| compound | symmetry | case | theory | result |
|---|---|---|---|---|
| MgCu2-type Rh₂Ba | - | La-for-Ba substitution (La_Ba), sublattice concentration 1/8 | DFT-r2SCAN | density of states within about 0.4 eV of the Fermi level 0.970 states/eV per atom |
| W₄Nb | I4/mmm | neutral Nb vacancy (V_Nb), 25-atom supercell | DFT-r2SCAN | density of states within about 0.4 eV of the Fermi level 0.555 states/eV per atom |
| Fe6PtNi | Fm-3m | Cu substituting for Ni, 1 in 4 | DFT-PBE | density of states within about 0.4 eV of the Fermi level 1.100 states/eV per atom; spin polarisation near the Fermi level -52.79 %; net spin moment of the cell 66.53 μB; largest spin moment on one atom 2.633 μB |
| A15 HgTi₃ | - | - | RPBE | density of states within about 0.4 eV of the Fermi level 1.107 states/eV per atom |
| η-Sn₄Au | Ccce | - | DFT-r2SCAN | density of states within about 0.4 eV of the Fermi level 0.393 states/eV per atom |
| OsNbLi₂O₆ | R3 | Pd-for-Li substitution (Pd_Li) (site 1 of 2), sublattice concentration 1/8 | DFT (LDA) | density of states within about 0.4 eV of the Fermi level 0.471 states/eV per atom |
| Pt₃NiGe₂Si₂ | Pm | - | optB88-vdW | density of states within about 0.4 eV of the Fermi level 0.306 states/eV per atom; energy of mixing from Ni2GeSi and Pt2GeSi in the P21/m structure -10.46 meV/atom |
| SnInAuPd₃ | P3m1 | - | DFT-PBE | density of states within about 0.4 eV of the Fermi level 0.393 states/eV per atom |
| ordered Hf₀.₅Ti₀.₅N | P4/mmm | - | DFT-PBEsol | density of states within about 0.4 eV of the Fermi level 0.403 states/eV per atom |
| ZnSnAs2 | R3m | - | DFT (LDA) | density of states within about 0.4 eV of the Fermi level 0.121 states/eV per atom |
| Zr6FeTe2 | P31m | Br substituting for Te, 1 in 6 | rev-vdW-DF2 | density of states within about 0.4 eV of the Fermi level 0.888 states/eV per atom |
| ZnCuO₂ | P3m1 | neutral O vacancy (V_O) (next to 3 Cu and 1 Zn), 36-atom supercell | DFT (LDA) | density of states within about 0.4 eV of the Fermi level 0.545 states/eV per atom |
| NiCdO₂ | - | two-dimensional (2D) nanosheet | DFT-PBEsol | density of states within about 0.4 eV of the Fermi level 0.746 states/eV per atom; spin polarisation near the Fermi level -69.86 %; largest spin moment on one atom 1.207 μB |
| Ta₆C₂N | P312 | neutral Ta vacancy (V_Ta), 27-atom supercell | DFT-PBE | density of states within about 0.4 eV of the Fermi level 0.413 states/eV per atom |
| Ta₄ZrC₅ | C2/m | Mo-for-Ta substitution (Mo_Ta) (site 2 of 2), sublattice concentration 1/12 | optB86b-vdW | density of states within about 0.4 eV of the Fermi level 0.288 states/eV per atom |
| LiBC5 | Amm2 | - | DFT-PBEsol | density of states within about 0.4 eV of the Fermi level 0.024 states/eV per atom |
| CaSb₂ (calcium diantimonide) | P2₁/m | Ga-for-Sb substitution (Ga_Sb) (6-fold site), sublattice concentration 1/16 | optB86b-vdW | density of states within about 0.4 eV of the Fermi level 0.307 states/eV per atom |
| orthorhombic nickel germanide(010) surface | Pnma | 5.2-Å-thick slab | DFT (LDA) | density of states within about 0.4 eV of the Fermi level 0.526 states/eV per atom |
| Hf₂Zr₂CN₃ | I4/mmm | - | DFT-PBEsol | density of states within about 0.4 eV of the Fermi level 0.270 states/eV per atom; energy of mixing from ZrHfN2 and ZrHfC2 in the P4/mmm structure -31.72 meV/atom |
| TaMoS₄ | P-6m2 | neutral S vacancy (V_S) (next to 3 Mo), 24-atom supercell | PBE+D3(BJ) | density of states within about 0.4 eV of the Fermi level 0.446 states/eV per atom |
| Ti₃Zr₂HfN₆ | P1 | neutral Ti vacancy (V_Ti) (site 1 of 3), 36-atom supercell | DFT-PBEsol | density of states within about 0.4 eV of the Fermi level 0.332 states/eV per atom |
| bct tin(100) surface | I4/mmm | 6.0-Å-thick slab | DFT-PBEsol | density of states within about 0.4 eV of the Fermi level 0.488 states/eV per atom |
| AlCuTa | Amm2 | - | DFT-r2SCAN | density of states within about 0.4 eV of the Fermi level 0.523 states/eV per atom |
| A15 GaNb₃ | - | - | revTPSS | density of states within about 0.4 eV of the Fermi level 1.267 states/eV per atom |